First-principles data

orthorhombic Au₃BiSr₂ (No. 69) by r2SCAN meta-GGA → nearest-neighbour Au–Au distance 2.74 angstrom, Au–Bi nearest-neighbor distance 2.83 angstrom, Sr–Au nearest-neighbor distance 3.34 angstrom
tetragonal Au₄SrZn₂ (No. 139) by r2SCAN meta-GGA → CIELAB lightness 87, CIE 1976 a* coordinate -1, CIELAB b* (+ yellow, − blue) 1, chroma (C*ab) 2
trigonal C₂Hf₃In₂V (No. 156) by r2SCAN meta-GGA → net magnetic moment μ 0.00 μB/atom
monoclinic Ba₃In₂ (No. 15) by r2SCAN meta-GGA → incompressibility 21 GPa